formula, space group, functional, effective mass of electrons [m_0]
Cs₂Rb₄Au₆Sb₃As, Pm, DFT (PBEsol), 0.28